First-principles data

| crystal | space group | case | method | theoretical minimum direct band gap [eV] |
|---|---|---|---|---|
| CaHgI2 | R-3m | ε_biax = +3% in the (11-20) plane | mBJ | 3.174 |
| Ba4P2O | Cmce | - | PBEsol | 0.907 |